Calculated properties

formula, case, theory, remark, initial-state O 1s binding-energy shift (relative to its element's mean in the defect-free film) [eV], initial-state O 1s binding-energy shift (relative to the same atom without the defect) [eV]
amorphous InGaZnO4 (cooled at 270 K/ps), "O atom (bonded to 1 In, 1 Ga and 1 Zn; 3.52 Å from the defect) at interstitial H (charge -1; as H on metal; nearest metals Zn at 1.7 Å, In at 1.8 Å, Ga at 2.5 Å, Zn at 3.3 Å and Zn at 3.3 Å)", r²SCAN, "not checked against measurements; a learned potential made the glass; usually not the lowest form at this charge; without the cell's charged background, about 0.2 eV higher per unit of positive charge; with the core hole its sign may differ", -0.46, 0.16